{"compound": "monoclinic NbCr₂Se₆", "space_group": "C2/m", "system": "2D form, 1-layer slab", "method": "DFT (r2SCAN)", "remark": "doubtful: it includes the strain energy of another functional's geometry", "E_f [eV atom⁻¹]": -0.75}
{"compound": "tetragonal MoRh₂Zn", "space_group": "P4/mmm", "method": "DFT (PBEsol)", "E_f [eV atom⁻¹]": -0.32}